Calculated properties

[SG4] Zn5Be2S5Se2 in #160 (remark: doubtful: it includes the strain energy of another functional's geometry): formation energy = -0.72 eV per atom